amorphous InGaZnO₄ with a low mass density of 4.75 g cm⁻³, In atom (bonded to 4 O at 2.05 to 2.10 Å), pristine, quenched model 8 by HSE06 on r²SCAN geometries (remark: such values missed their lab check, which had only other elements; a learned potential made the glass; the sign means little, as η is near 1) -> C_Q(¹¹⁵In) 138 MHz
GeH₂ adsorbed on hydroxylated α-cristobalite SiO₂(101) with 4.9 single Si–OH groups per nm², 0.61 intact molecules per nm² by HSE06-D3//r²SCAN+rVV10 (remark: the same calculation in r2SCAN+rVV10 missed its lab check; at best metastable, as a reacted form is lower in r2SCAN+rVV10) -> Ead (negative values indicate attraction to the surface) -1.00 eV